Simulation summary

r2SCAN+rVV10 predicts that Sc2TaCo3 (P-3m1) has a density of 8.33 g/cm³, an energy above competing phases of 9 meV/atom, a cohesive energy of 5.58 eV/atom and a states at Fermi level of 0.36 per eV per atom.
HSE predicts that InGa2Te3 (C2/m) has a calculated band gap of 1.86 eV.
GW (G₀W₀@r2SCAN) gives Li4CaP2 (R-3m) a calculated band gap of 2.26 eV.
r2SCAN+rVV10 predicts that the (001) surface of Na4Sn2Bi5 (P2/m) (remark: perhaps lowered by a distortion) has a surface energy of 0.30 J/m².